ordered Al0.5Ga0.5N [P3m1] by GW (G₀W₀@PBE) → computed E_g^dir 4.306 eV
Sr2TiRuS6 [I4/m] by LAK (remark: doubtful: the gap is so narrow that the bands may be crossed or inverted) → computed E_g^dir 0.254 eV
Rb2PdF6 [Fm-3m], -2% biaxial strain in the (001) plane by HSE06@PBE → computed E_g^dir 4.442 eV
hexagonal tungsten disilicide [P6_222] by HSE06 → computed E_g^dir 1.154 eV
Ga6P5As [P-4m2] by PBEsol → computed E_g^dir 1.393 eV
TiSiC2 [Cm] by r²SCAN → computed E_g^dir 1.231 eV
In2SbAsSe3Te3, freestanding sheet by HSE06@PBE → computed E_g^dir 1.283 eV
Sc2SSe2, freestanding sheet by HSEsol → computed E_g^dir 2.912 eV